First-principles data

amorphous mixed oxide of indium, gallium and zinc in the atomic proportions 2:3:1, Ga atom (bonded to 4 O; 3.80 Å from the defect) at an O vacancy holding one H (charge -1; as H on metal; the missing O was bonded to 1 In, 2 Ga and 1 Zn; nearest metals Zn at 1.5 Å, Ga at 1.8 Å, Ga at 2.1 Å, Zn at 2.6 Å and In at 3.6 Å) by r²SCAN (remark: such values missed their lab check; a learned potential made the glass; metals trap two of the electrons, and in HSE06 such forms are almost never as stable as charge +1) → ⁷¹Ga quadrupolar coupling constant C_Q 17.1 MHz, ηQ 0.82